Calculated properties

Q: What does DFT-PBEsol give for Ta<sub>7</sub>Ge (tantalum germanide) (Pm-3)?
A: The compression modulus is 203 GPa.

Task: estimate the DFT-PBEsol result for intermetallic TaWIrRh<sub>5</sub> (Amm2).
Answer: compression modulus 318 GPa

Task: estimate the BEEF-vdW result for As3 Ga4 N1 (Pm-3m).
Answer: compression modulus 70 GPa

Q: What does PET-OMat-S (machine-learned potential) give for TaNbAs<sub>2</sub> (tantalum niobium arsenide) (Imm2)?
A: The compression modulus is 168 GPa.